Calculated properties

crystal	system	theory	remark	net Ir loading per cycle at T = 300 °C [atoms/nm²]
thermal ALD of Ir on Ir(111) from Ir(CH2CHCH2)(CO)3, then HI, then H2	doses: 10 Pa for 2 s then 100 Pa for 10 s then 100 Pa for 10 s, with 5 s purges	a mean-field microkinetic model on r2SCAN+rVV10//rev-vdW-DF2 (worse than guessing on published processes)	this model missed its lab check; the model has no sink for the precursor's carbon, so any that stays limits growth; self-limited growth; growth that counts as self-limited may still rise with the dose	9.0